A Fe(Hf) center in tetragonal HfSiO4 in I4_1/amd, tetragonal (energetically preferred configuration in each charge state) was studied in r²SCAN (remark: the spin is unsure; not checked against measurements), where its transition level ε(0/-1) measured from the VBM equals 0.12 eV, its dε(0/-1)/dP, referenced to the VBM equals 2 meV/GPa and its linear pressure coefficient of E_CBM − ε(0/-1) equals 23 meV/GPa.
A Co(Hf) center in HfZrO4 in Cmmm, orthorhombic was studied in DD-RSH-CAM (remark: less sure for a partly filled d or f shell; this method missed its lab check), where its transition level ε(-1/-2) measured from the VBM equals 2.55 eV and its transition level ε(-1/-2) measured down from the CBM equals 3.97 eV.
Within HSE06 + a hydrogenic model with r2SCAN's band mass, interstitial Li in Bi3SbTe6 in R-3m (an ordered alloy) (remark: a lower state may be missing; spin-orbit coupling matters here, and is left out; this method missed its lab check) is found to have a transition level ε(+1/0) measured from the VBM of 0.72 eV and a transition level ε(+1/0) measured down from the CBM of 0.00 eV.
The Si(Hf)-Si(Hf) complex in monoclinic HfO2 (total magnetization (μB): 1 for q = +1, 0 for q = 0) was studied in r²SCAN (remark: this method missed its lab check), where its transition level ε(+1/0) measured from the VBM equals 0.30 eV and its transition level ε(+1/0) measured down from the CBM equals 4.28 eV.
Within r2SCAN with HSE06 band edges, a Si(Sr) center in ferroelectric SrBi2Ta2O9 (remark: the host's gap is unsure) is found to have a transition level ε(+2/0) measured from the VBM of 3.52 eV and a transition level ε(+2/0) measured down from the CBM of 0.25 eV.
Within r²SCAN, a substitutional vanadium impurity at the Ga site in beta-Ga2O3 in C2/m, monoclinic (energetically preferred configuration in each charge state) (remark: its two charges lie on unlike sites or axes; not checked against measurements) is found to have a transition level ε(+2/+1) measured from the VBM of 1.35 eV, a dε(+2/+1)/dP, referenced to the VBM of -16 meV/GPa and a linear pressure coefficient of E_CBM − ε(+2/+1) of 61 meV/GPa.
Within r²SCAN, the H(i)-Vac(O) complex in alpha-quartz SiO2 in P3_221, trigonal (total magnetization (μB): 0 for q = +1, 1 for q = 0) (remark: one charge is never the lowest (negative U); this method missed its lab check) is found to have a transition level ε(+1/0) measured from the VBM of 4.28 eV and a transition level ε(+1/0) measured down from the CBM of 2.32 eV.
Zn on Ga's site in GaAl3P4 in P-43m (an ordered alloy) was studied in HSE06 + a hydrogenic model with r2SCAN's band mass (remark: not converged with the cell's size; not checked against measurements), where its transition level ε(0/-1) measured from the VBM equals 0.12 eV and its transition level ε(0/-1) measured down from the CBM equals 2.19 eV.
A Pt(Mg) center in cubic MgZn7Se8 in F-43m, cubic (chemically ordered alloy) was studied in G0W0 from r2SCAN + r2SCAN relaxation energies (remark: spin-orbit coupling matters here, and is left out; less sure for a partly filled d or f shell; a charge may not be stable; the host's gap may be too narrow; not converged with the cell's size; not checked against measurements), where its transition level ε(-1/-2) measured from the VBM equals 2.52 eV.
isolated K adatom on an unsupported 1T-SnSe2 monolayer was studied in HSE (remark: a shallow level, mostly set by the cell's size; depends on the cell's size; such values missed their lab check), where its transition level ε(+1/0) measured from the VBM equals 1.19 eV, its transition level ε(+1/0) measured down from the CBM equals 0.34 eV and its CTL (+1/0) w.r.t. vacuum equals -5.39 eV.
An As(O) center in ZnO (total magnetization (μB): 0 for q = +3, 1 for q = +2) was studied in DD-r2SCAN (remark: it has rearranged away from the named sites; the same atoms are lower as another defect; one charge is never the lowest (negative U)), where its transition level ε(+3/+2) measured from the VBM equals 1.63 eV and its transition level ε(+3/+2) measured down from the CBM equals 1.72 eV.
The Si(C)-F(C) complex in 4H-SiC (energetically preferred configuration in each charge state) was studied in HSE (remark: not checked against measurements), where its transition level ε(+1/0) measured from the VBM equals 2.83 eV, its dε(+1/0)/dP, referenced to the VBM equals 12 meV/GPa and its linear pressure coefficient of E_CBM − ε(+1/0) equals -10 meV/GPa.